Calculated properties

1. tetragonal Fe2Pt2NiAuCu2 (space group P-4m2, tetragonal), periodic 2/2 multilayer: PBEsol+SOC electronic density of states near the Fermi level (within about 0.4 eV) 0.692 states/eV per atom, max. atomic spin moment ms 3.092 μB, maximum absolute m_orb over all atomic sites 0.077 μB
2. Ta4MnP (space group P4/mcc): LDA electronic density of states near the Fermi level (within about 0.4 eV) 0.945 states/eV per atom
3. VFe (space group Pm-3m): r²SCAN (remark: doubtful) electronic density of states near the Fermi level (within about 0.4 eV) 0.953 states/eV per atom, spin polarization near the Fermi level 39.75 %, max. atomic spin moment ms 1.840 μB [experimental value: ordered moment = 0.91 μB (for Fe, ordered alloy, average Fe moment)]
4. L12 MnNi3 (space group Pm-3m, cubic): PBEsol+SOC electronic density of states near the Fermi level (within about 0.4 eV) 1.147 states/eV per atom, max. atomic spin moment ms 3.060 μB, maximum absolute m_orb over all atomic sites 0.019 μB [experimental value: ordered moment = 3.2 μB (for Mn, ordered alloy)]
5. tetragonal Ti2TaMoCu2 (space group P4mm, tetragonal), periodic 1/1 multilayer: r²SCAN+SOC electronic density of states near the Fermi level (within about 0.4 eV) 0.717 states/eV per atom
6. tetragonal Fe3AlSi2 (space group P4/mmm, tetragonal): HSE12 electronic density of states near the Fermi level (within about 0.4 eV) 0.163 states/eV per atom
7. trigonal SrMgNi2Si2 (space group P-3m1, trigonal): LAK electronic density of states near the Fermi level (within about 0.4 eV) 0.435 states/eV per atom
8. YGaSi2 (space group P4/mmm): HSE06 electronic density of states near the Fermi level (within about 0.4 eV) 0.330 states/eV per atom, VRH shear modulus G 41.77 GPa, E_Hill 107.5 GPa, elastic stiffness coefficient c11 127.6 GPa, elastic stiffness coefficient c12 58.44 GPa, elastic stiffness coefficient c13 66.04 GPa
9. orthorhombic AlInB4 (space group Pmma, orthorhombic), periodic 2/2 multilayer: LDA (VWN) electronic density of states near the Fermi level (within about 0.4 eV) 0.165 states/eV per atom
10. orthorhombic CdRu2P (space group Cmcm, orthorhombic): GGA-PBEsol electronic density of states near the Fermi level (within about 0.4 eV) 0.654 states/eV per atom
11. hexagonal ScCo3B2 (space group P6/mmm, hexagonal): GGA-PBEsol electronic density of states near the Fermi level (within about 0.4 eV) 0.610 states/eV per atom
12. tetragonal Sr2MgZnN (space group P4/mmm, tetragonal): HSE06 electronic density of states near the Fermi level (within about 0.4 eV) 0.579 states/eV per atom